DFT results

[HSE06] KScZr2O6 [#44]: average electron effective mass = 1.43 m_0
[PBEsol] Cu4Zn2Si2Se5S3 [P1]: average electron effective mass = 0.14 m_0
[revTPSS] Hf2SnSiO8 [#119]: average electron effective mass = 0.53 m_0
[PBEsol+SOC] Fr2TlGaCl6 [#225]: average electron effective mass = 0.37 m_0